First-principles data

- tetragonal Li2PtZn in P4/mmm, No. 123: SevenNet-l3i5 (machine-learned potential) lowest optical phonon at the zone centre (negative if imaginary) 97.36 cm⁻¹
- InAl4BN6 in Cm, at 3 GPa: PBE mean electron effective mass 0.33 electron masses
- tetragonal ordered GaAs0.2Sb0.8 in I-4m2, No. 119, ε_biax = +2% in the (110) plane: PBEsol volume 29 Å³ per atom
- tetragonal ZrTi2N3 in I4/mmm, No. 139, ε_biax = -1% in the (001) plane: PBEsol calculated band gap 0.0 eV
- Mg6ZnS7 in R-3m: mBJ mean electron effective mass 0.49 electron masses
- trigonal Bi2S in P-3m1, No. 164: PBE+D3(BJ) volume 28 Å³ per atom
- cubic perovskite PbZrO3: LAK formation energy -2.8 eV per atom
- monoclinic ordered Mg0.5Zn0.5O in Pm, No. 6, under +2.25% shear between [001] and [010]: PBEsol energy relative to the unstrained cell 0.686 meV/atom, shear stress 0.822 GPa